a near-interface Si dangling bond (three Si–C back bonds) in Al2O3/4H-SiC(0001) after F addition (at a depth of 0.9 Å in 4H-SiC, measured from interface 1 between its Si face (0001) and Al2O3) was studied in HSE06 hybrid DFT (remark: one site in one model; the site was built around H, so may be tight; a lower structure may be missing; includes a wider rearrangement of the stack; not checked against measurements), where its binding energy (positive if bound) relative to interstitial F 4.8 Å into the 4H-SiC (Fermi level at mid-gap of 4H-SiC) equals 6.15 eV and its binding energy (positive if bound) relative to interstitial F 4.8 Å into the 4H-SiC (Fermi level at the CBM of 4H-SiC) equals 4.06 eV.